DFT results

CO adsorbed on Si-terminated tetragonal MoSi2(112) precovered with 9.7 CO per nm² (slab cell with a surface area of 1.24 nm²) was studied in rev-vdW-DF2 (remark: the surface itself rearranges; the layer rearranges into a lower form than its reference; the layer has a lower arrangement that the search missed; may include a further rebuilding of the surface), where its nearest-neighbour C_ads–Si_surf distance equals 1.84 Å, its nearest-neighbour O_ads–Si_surf distance equals 1.70 Å and its C–O bond distance in the adsorbate equals 1.38 Å.
Within rev-vdW-DF2, an ordered monolayer of the amine C6H7N (R-NH2 → RNH2*, R = phenyl) on unpassivated (010) face of β-Ga$_2$O$_3$ (remark: this kind of calculation missed its lab check) is found to have a packing density with the lowest energy per molecule among 1.46, 2.91 and 4.37 of 1.46 molecules/nm².